First-principles data

crystal, method, remark, result
reaction Al(CH2CHCH2)(N(CH3)2)* → Al(N(CH3)2)* + CH2CHCH2* on Al-terminated Ni2Al3(10-11), rev-vdW-DF2, "the barrier may be too low, as DFT didn't follow the whole path", "length of the breaking Al-C bond in the transition state 2.98 angstrom; magnitude of the imaginary vibrational wavenumber at the saddle point, slab kept rigid 16 1/cm; Q_ads^TS (Bader, net) -1.14 e; ZPVE correction to the forward barrier height 0.01 eV"
reaction Al(Cp)* → Al* + (Cp)* on Al/Ru-terminated RuAl(110), rev-vdW-DF2, -, "length of the breaking Al-C bond in the transition state 2.65 angstrom; magnitude of the imaginary vibrational wavenumber at the saddle point, slab kept rigid 238 1/cm; Q_ads^TS (Bader, net) 0.45 e; ZPVE correction to the forward barrier height -0.04 eV"
formation of CH4* and Al* from Al(CH3)* and H* on Pt(111), rev-vdW-DF2, -, "length of the breaking Al-C bond in the transition state 2.12 angstrom; r(C···H) of the newly forming bond in the transition structure 1.44 angstrom; magnitude of the imaginary vibrational wavenumber at the saddle point, slab kept rigid 1167 1/cm; Q_ads^TS (Bader, net) 1.71 e; ZPVE correction to the forward barrier height 0.01 eV"
reaction AlH2(Cp)* → AlH2* + (Cp)* on Al/Cu-terminated η2-CuAl(001) (axes b < c < a), rev-vdW-DF2, the saddle has no imaginary mode on a rigid slab, "length of the breaking Al-C bond in the transition state 2.21 angstrom; Q_ads^TS (Bader, net) -0.82 e; ZPVE correction to the forward barrier height -0.05 eV"